Computed values

## Br1 I2 Li2 Rb1 [Imm2]
DFT (r2SCAN) results
volume: 36.0 Å³ per atom

## half-Heusler LiZnAs
DFT (r2SCAN) results
net magnetic moment: 0.00 μB per atom

## Sc2Mg2O [Fd-3m]
r2SCAN+rVV10 results
formation energy: -1.31 eV per atom

## BeTiO3 [R-3]
r2SCANh results
calculated band gap: 4.46 eV

## H1 Na1 [F-43m]
DFT (r2SCAN) results
net magnetic moment: 0.00 μB per atom

## Al3 Ba1 [Cmcm], spin-orbit: if heavy
r2SCAN with the coupling to phonons results
Sommerfeld coefficient γ in r2SCAN, with any correction for spin-orbit coupling: 4.79 mJ/(mol K²)

## Mg2NiGa [P63/mmc]
DFT (r2SCAN) results
net magnetic moment: 0.00 μB per atom

## SrTm5MgS8 [Immm]
DFT (r2SCAN) results
formation energy: -2.22 eV per atom

## Cu3 K2 Se3 [P63/mcm]
r2SCAN+rVV10 results
contrast of the reflectance between polarisations at 633 nm: 11 points

## La8 Mg2 N9 [R-3m]
DFT (r2SCAN) results
net magnetic moment: 0.00 μB per atom

## Ta1 Ti3 [Fm-3m]
r2SCAN+rVV10 results
plasma frequency along a: 4.92 eV
plasma frequency along b: 4.92 eV
plasma frequency along c: 4.92 eV
highest plasma frequency of any direction: 4.92 eV

## CaInSn [P63/mmc], (10-13) surface
DFT-PBEsol results
surface energy: 0.65 J/m²